Calculated properties

When K2Pd3P2 [#14] is calculated with DFT-r2SCAN, the volume is 22.2 Å³ per atom.
We ran DFT-r2SCAN on Na3Au2Bi3 [Cmcm] and found that its volume is 27.4 Å³ per atom.